TASK run on O vacancy with added H and F near the interface of amorphous Al2O3 on amorphous SiO2, 0.6 Å into the amorphous Al2O3 from interface 1 (remark: one site in one model; includes a wider rearrangement of the stack; the same calculation in HSE06 missed its lab check) finished: Et − Ev (+2/0), a-Al2O3 = 2.25 eV